Task: estimate the r²SCAN+rVV10 result for one O2 molecule on free-standing monolayer 1H-MoS2 with one S vacancy in the upper face (dissociated and chemisorbed) (remark: bonds of the sheet break open; one such state, which may not be the lowest).
Answer: Bader charge of the molecule's atoms together -2.21 e, d$_{min}$(O_mol–S_sheet) 1.56 angstrom, d$_{min}$(O_mol–Mo_sheet) 2.06 angstrom, maximum atomic displacement in the sheet 0.63 angstrom and total magnetization 0.00 Bohr magnetons